Calculated properties

Compound & Symmetry & Case & Theory & Remark & Result & experimental value \\
\hline
Be$_{4}$BC & No. 123 & spin-orbit: if heavy & phonons alone in r²SCAN, at 300 K & - & phonon-limited electrical resistivity at 300 K 8.50 uOhm cm; r2SCAN electron mean free path at 300 K, including any spin-orbit correction 15.5 nm & - \\
Ru$_{2}$B & No. 194 & spin-orbit: if heavy & phonons alone in r²SCAN, at 300 K & - & phonon-limited electrical resistivity at 300 K 8.84 uOhm cm; r2SCAN electron mean free path at 300 K, including any spin-orbit correction 12.8 nm & - \\
CoNiBe$_{2}$ & No. 225 & spin-orbit: if heavy & phonons alone in r²SCAN, at 300 K & - & phonon-limited electrical resistivity at 300 K 3.37 uOhm cm; r2SCAN electron mean free path at 300 K, including any spin-orbit correction 26.2 nm & - \\
LaMn$_{2}$Ge$_{2}$ & No. 139 & - & phonons alone in PBEsol, with the spins held in order, at 300 K & relaxed again to a volume 9% smaller than its try's & phonon-limited electrical resistivity at 300 K 201.14 uOhm cm; mean free path of conduction electrons at 300 K limited by lattice vibrations alone 1.7 nm & - \\
ScHfAs$_{2}$ & No. 123 & spin-orbit: if heavy & the Boltzmann equation for a metal (on r²SCAN's electron-phonon coupling, with PBEsol's spin-orbit correction) & - & phonon-limited electrical resistivity at 300 K 21.64 uOhm cm; lowest principal value of ρ$_{e}$-ph at 300 K from r2SCAN with any correction for spin-orbit interaction 18.28 uOhm cm; resistivity anisotropy ρ$_{max}$/ρ$_{min}$ (r2SCAN, with any spin-orbit correction) 1.30; r2SCAN electron mean free path at 300 K, including any spin-orbit correction 7.0 nm; Drude momentum relaxation time of electrons at 300 K in r2SCAN, with any spin-orbit coupling correction included 8.5 fs; r2SCAN resistivity of a square wire of width 8 nm at 300 K, including any spin-orbit correction 26.6 uOhm cm & - \\
BaCu$_{2}$ & No. 191 & spin-orbit: if heavy & phonons alone in r²SCAN, at 300 K & - & phonon-limited electrical resistivity at 300 K 16.56 uOhm cm; r2SCAN electron mean free path at 300 K, including any spin-orbit correction 12.5 nm & - \\
Ru$_{2}$Si & No. 139 & spin-orbit: if heavy & phonons alone in r²SCAN, at 300 K & - & phonon-limited electrical resistivity at 300 K 25.93 uOhm cm; r2SCAN electron mean free path at 300 K, including any spin-orbit correction 3.1 nm & - \\
Hf$_{4}$CN$_{3}$ & No. 221 & spin-orbit: if heavy & the Boltzmann equation for a metal (on r²SCAN's electron-phonon coupling, with PBEsol's spin-orbit correction) & - & phonon-limited electrical resistivity at 300 K 15.05 uOhm cm; lowest principal value of ρ$_{e}$-ph at 300 K from r2SCAN with any correction for spin-orbit interaction 15.05 uOhm cm; resistivity anisotropy ρ$_{max}$/ρ$_{min}$ (r2SCAN, with any spin-orbit correction) 1.00; r2SCAN electron mean free path at 300 K, including any spin-orbit correction 6.1 nm; Drude momentum relaxation time of electrons at 300 K in r2SCAN, with any spin-orbit coupling correction included 5.8 fs; r2SCAN resistivity of a square wire of width 8 nm at 300 K, including any spin-orbit correction 23.3 uOhm cm & - \\
tetragonal WSi$_{2}$ & No. 139 & spin-orbit: if heavy & the Boltzmann equation for a metal (on r²SCAN's electron-phonon coupling, with PBEsol's spin-orbit correction) & - & phonon-limited electrical resistivity at 300 K 11.38 uOhm cm; lowest principal value of ρ$_{e}$-ph at 300 K from r2SCAN with any correction for spin-orbit interaction 8.92 uOhm cm; resistivity anisotropy ρ$_{max}$/ρ$_{min}$ (r2SCAN, with any spin-orbit correction) 1.48; r2SCAN electron mean free path at 300 K, including any spin-orbit correction 48.3 nm; Drude momentum relaxation time of electrons at 300 K in r2SCAN, with any spin-orbit coupling correction included 61.4 fs; r2SCAN resistivity of a square wire of width 8 nm at 300 K, including any spin-orbit correction 30.2 uOhm cm & resistivity 12.5 μΩ cm (tetragonal, C11) \\
FeRuSi$_{2}$ & No. 225 & spin-orbit: if heavy & phonons alone in r²SCAN, at 300 K & - & phonon-limited electrical resistivity at 300 K 6.01 uOhm cm; r2SCAN electron mean free path at 300 K, including any spin-orbit correction 47.8 nm & - \\
Co$_{4}$Be$_{3}$Si & No. 229 & spin-orbit: if heavy & phonons alone in r²SCAN, at 300 K & - & phonon-limited electrical resistivity at 300 K 4.00 uOhm cm; r2SCAN electron mean free path at 300 K, including any spin-orbit correction 24.4 nm & - \\
MAX-phase Ta$_{2}$GaC & - & spin-orbit: if heavy & the Boltzmann equation for a metal (on r²SCAN's electron-phonon coupling, with PBEsol's spin-orbit correction) & - & phonon-limited electrical resistivity at 300 K 22.03 uOhm cm; lowest principal value of ρ$_{e}$-ph at 300 K from r2SCAN with any correction for spin-orbit interaction 16.35 uOhm cm; resistivity anisotropy ρ$_{max}$/ρ$_{min}$ (r2SCAN, with any spin-orbit correction) 4.41; r2SCAN electron mean free path at 300 K, including any spin-orbit correction 6.7 nm; Drude momentum relaxation time of electrons at 300 K in r2SCAN, with any spin-orbit coupling correction included 9.4 fs; r2SCAN resistivity of a square wire of width 8 nm at 300 K, including any spin-orbit correction 25.6 uOhm cm & - \\